Task: estimate the HSE06 result for substitutional N on an O site near the amorphous HfO2/amorphous InGaZn4O7 interface (2.7 Å into the amorphous InGaZn4O7 from interface 1) (remark: one site in one model; the glass itself may hold the carrier; includes a wider rearrangement of the stack; this method missed its lab check).
Answer: (+2/0) charge transition level above the VBM of amorphous InGaZn4O7 1.83 eV

Task: estimate the r2SCAN result for interstitial H near the interface of amorphous Al2O3 on amorphous InGaZn4O7 (1.5 Å into the amorphous Al2O3 from interface 2, bonded to 1 O at charge +1, bonded to 2 In at charge -1) (remark: one site in one model; one charge is only metastable; its depth differs with its charge; the same calculation in HSE06 missed its lab check).
Answer: (+1/-1) charge transition level above the VBM of amorphous InGaZn4O7 2.37 eV